Calculated properties

the actinium ruthenium oxide Ac₂RuO₆ (space group P2₁/c, No. 14) was studied in r2SCAN, where its μ_0M_s equals 0.17 T.
Within r2SCAN, Li₂USeS₂ (space group C2/m, No. 12) is found to have a μ_0M_s of 0.18 T and a spin polarization P at the Fermi energy of 100 %.
Within r2SCAN+rVV10, the potassium barium phosphide KBa₂P (space group R3m, No. 160) is found to have a μ_0M_s of 0.040 T and a spin polarization P at the Fermi energy of 41 %.
the barium strontium iron oxide BaSr₇Fe₈O₂₄ (space group Pm-3m, No. 221) was studied in r2SCAN+U, where its μ_0M_s equals 0.81 T and its spin polarization P at the Fermi energy equals 93 %.
Nb₂MnFe₃ intermetallic (space group P6₃/mmc, No. 194) was studied in r2SCAN, where its μ_0M_s equals 0.30 T and its spin polarization P at the Fermi energy equals 5 %.
Within r2SCAN+rVV10, C₁₈H₁₈Eu₂N₂O₂₂ (space group P-1, No. 2) is found to have a μ_0M_s of 0.23 T.
the yttrium bismuth antimonide Y₁₀Bi₃Sb₃ (space group P-62m, No. 189) was studied in r2SCAN+rVV10, where its μ_0M_s equals 0.067 T and its spin polarization P at the Fermi energy equals -14 %.
Within r2SCAN+U, the plutonium vanadium oxide PuVO₅ (space group C2/c, No. 15) is found to have a μ_0M_s of 0.31 T.
Within r2SCAN, MnNiPdAl intermetallic (space group F-43m, No. 216) is found to have a μ_0M_s of 1.00 T and a spin polarization P at the Fermi energy of -38 %.
Within r2SCAN+rVV10, C₃₂H₂₆CoF₆N₄O₆ (space group P-1, No. 2) is found to have a μ_0M_s of 0.048 T.
YbRuIrGe2 (space group I-4m2) was studied in r2SCAN, where its μ_0M_s equals 0.029 T and its spin polarization P at the Fermi energy equals -54 %.
Within r2SCAN+rVV10, Ba4SbSe2 (space group I41/amd) is found to have a μ_0M_s of 0.038 T and a spin polarization P at the Fermi energy of 62 %.
Within r2SCAN, NpSiH (space group Cmcm, No. 63) is found to have a μ_0M_s of 1.00 T and a spin polarization P at the Fermi energy of 36 %.
the tantalum vanadium fluoride TaVF₆ (space group R-3m, No. 166) was studied in r2SCAN+U, where its μ_0M_s equals 0.18 T.
Na₃Ca₂EuBiSb₂ (space group Amm2, No. 38) was studied in r2SCAN+rVV10, where its μ_0M_s equals 0.31 T.
Within r2SCAN+U, the silver nickel fluoride AgNi₂F₆ (space group P-1, No. 2) is found to have a μ_0M_s of 0.38 T.
Ce2SnS5 (space group Pbam) was studied in r2SCAN, where its μ_0M_s equals 0.13 T and its spin polarization P at the Fermi energy equals 82 %.
NiMn5Br12 (space group C2/m) was studied in r2SCAN+U+rVV10, where its μ_0M_s equals 0.32 T.
Within r2SCAN+U, the lithium nickel iron oxide Li₅Ni₄FeO₁₀ (space group C2/m, No. 12) is found to have a μ_0M_s of 0.62 T.
the strontium neptunium hafnium oxide SrNpHfO₆ (space group P-31c, No. 163) was studied in r2SCAN+U, where its μ_0M_s equals 0.083 T.
Within r2SCAN, europium perchlorate (space group P6₃/m, No. 176) is found to have a μ_0M_s of 0.32 T.
Fe3ZnAl4 (space group P4/mmm) was studied in r2SCAN, where its μ_0M_s equals 0.32 T and its spin polarization P at the Fermi energy equals -43 %.
Within r2SCAN+U, CoCrF6 (space group P-1) is found to have a μ_0M_s of 0.13 T.
Within r2SCAN+U, the barium strontium uranium oxide Ba₄SrU₃O₁₂ (space group C2, No. 5) is found to have a μ_0M_s of 0.13 T.